Q: What does r²SCAN give for SnSi5 in Imm2?
A: The volume is 22 Å³/atom.

Q: What does r2SCAN+D3(BJ) give for Sc₃HgGa₂ intermetallic in P4/mmm, tetragonal?
A: The volume is 19 Å³/atom.

Task: estimate the r2SCAN+D4 result for BiTeO in I4/mmm, tetragonal.
Answer: volume 24 Å³/atom

Q: What does r2SCAN+D3(BJ) give for SnTi₄GeAs₂Te₄ in I4̄2m, tetragonal?
A: The volume is 20 Å³/atom.